DFT results

| formula | case | theory | remark | result |
|---|---|---|---|---|
| I⁻ production by DEA to gas-phase MoI$_{2}$ with MoI as the neutral fragment | - | B2GP-PLYP-D3(BJ)//ωB97X-D3(BJ) | not checked against measurements | thermochemical threshold at 0 K -0.25 eV |
| NbBr$_{3}$* → NbBr$_{2}$* + Br* on the Si-terminated NbSi$_{2}$(10-12) surface | - | harmonic transition-state theory on RPBE//rev-vdW-DF2 | the surface itself rearranges | log10 of the rate constant of the forward reaction in s⁻¹ at 200 °C 9.6; log10 of the rate constant of the forward reaction in s⁻¹ at 300 °C 10.1; log10 of the rate constant of the forward reaction in s⁻¹ at 400 °C 10.5; log₁₀(k_−1/s⁻¹), reverse step, per site with θ = 1 for each reacting adsorbate, T = 300 °C 12.1 |
| ABC-type thermal ALD of TiAl (A = Ti(CH$_{3}$)Cl$_{3}$, B = Al(CH$_{3}$)$_{2}$Cl, C = H$_{2}$) on the Al-terminated γ-TiAl(110) surface | doses: 10 Pa for 2 s then 100 Pa for 10 s then 100 Pa for 10 s, with 5 s purges | a mean-field microkinetic model on optB88-vdW//rev-vdW-DF2 (worse than guessing on published processes) | this model missed its lab check; growth from the precursor alone may be false; the model has no sink for the precursor's carbon, so any that stays limits growth; saturation is unsure, as dense layers rebuild the surface; no growth of TiAl, with solid TiC favoured; that may be false, as this functional puts deposition too far uphill; the precursor alone deposits more if its residues can form a compound; not yet steady | net growth per cycle (GPC) of Al at 300 °C 0.0079 atoms/nm²; net growth per cycle (GPC) of Ti at 300 °C 0.00 atoms/nm² |
| α-Al$_{2}$O$_{3}$(0001), hydroxylated, 15.3 bridging OH groups/nm² | reaction O-H* + O-WF5* → (O)2WF4* + HF (later ligand exchange; following O-H* + WF6 → O-WF5* + HF; the grafted W is bonded to one O of the surface), surface cell area 1.37 nm² | r²SCAN+rVV10 | not checked against measurements | E$_{rxn}$ to fully separated products 0.42 eV; ΔE$_{rxn}$ (adsorbed products, before desorption) -0.36 eV; desorption energy of the gaseous product 0.78 eV |